Computed values

Cu2CdSnSe3Te (Cm), Ni replacing Cu (NiCu), dopant: Ni, 12.5%; r2SCAN (remark: doubtful: the moment doesn't fit the electron count, so bands are partly filled on this k-mesh); total magnetic moment per cell: 1.167 μ_B; highest spin moment of any atom: 0.938 μ_B
Ga5Al3TeSe7 (P3m1), Sb replacing Se (SbSe) (site 4 of 7), dopant: Sb, 3.57%; DD-RSH-CAM (remark: doubtful); total magnetic moment per cell: 1 μ_B
YZr2Ni9 (P4/mmm), neutral Y vacancy (VY), 48-atom simulation cell; HLE17; total magnetic moment per cell: 0.001 μ_B; highest spin moment of any atom: 0.000 μ_B
inverse spinel CuGa2O4 (Imma), Al replacing Ga (AlGa) (4-fold site), on 1 of 8 sublattice sites; r2SCAN+D4; total magnetic moment per cell: 4 μ_B; highest spin moment of any atom: 0.697 μ_B
monoclinic ZrO2 (P21/c), V substituting for Zr, 1 in 8; HLE16; total magnetic moment per cell: 1.003 μ_B
InGa6As6Sb (Cm), neutral Ga vacancy (VGa) (site 3 of 6), 42-atom simulation cell; r2SCAN (remark: doubtful); total magnetic moment per cell: 0.250 μ_B; highest spin moment of any atom: 0.051 μ_B
CaTl2HgF6 (P1), neutral F vacancy (VF) (site 5 of 6), 30-atom simulation cell; r2SCAN+rVV10; total magnetic moment per cell: 1 μ_B; highest spin moment of any atom: 0.242 μ_B
KCuSe (P63/mmc), neutral K self-interstitial (K_{i}), 24-atom simulation cell; AM05 (remark: doubtful); total magnetic moment per cell: 0.002 μ_B; highest spin moment of any atom: 0.000 μ_B